DFT results

anatase TiO2(101) fluorinated to 10.3 F per nm², reaction Ti* + 4 F* + 4 HI(g) → Ti vacancy + TiI4(g) + 4 HF(g) at a top Ti atom (originally bonded to 4 O and 2 F), 1.16 nm² cell | HSE06-D3(BJ)//r2SCAN+rVV10 (remark: r2SCAN+rVV10 missed its lab check on which materials etch) | ΔE_rxn per atom removed (overall reaction): 4.40 eV
bimolecular gas-phase insertion step GeH2 + BCl3 → BCl2GeH2Cl | ωB97X-D3(BJ) | reacting B-Cl bond length in reactant 1: 1.74 Å | MBO of the reacting B–Cl bond in reactant 1: 1.33 | q(B) (Hirshfeld, reactant 1): 0.16 e
manganese cluster containing 6 atoms, supported on aluminum(111), lowest form found, unreacted with the surface | RPBE (remark: the same calculation in r2SCAN+rVV10 missed its lab check; a larger cell may hold a lower, longer shape; rests on an intact structure that is metastable against reacting with the surface) | average adatom–adatom binding energy per atom of the cluster, isolated-adatom reference (positive = attractive): 0.60 eV | energy cost of splitting off one atom as an isolated adatom: 0.76 eV | binding energy per atom relative to free atoms (positive = bound): 2.45 eV | E_frag (4 + 2 atoms, fragments adsorbed): 1.06 eV | E_frag (3 + 3 atoms, fragments adsorbed): 0.76 eV
bare CoSi2(111), ending in a Si-Co-Si trilayer, ordered monolayer of the carboxylic acid C19H38O2 (R-COOH → RCOO* + ½ H2, R = octadecyl), 4.1 molecules per nm², 2 per cell | optB88-vdW on rev-vdW-DF2 geometries (remark: this kind of calculation missed its lab check; such changes were mostly too negative; noisy by about 0.05 eV) | Φ_coated − Φ_uncoated: -2.46 eV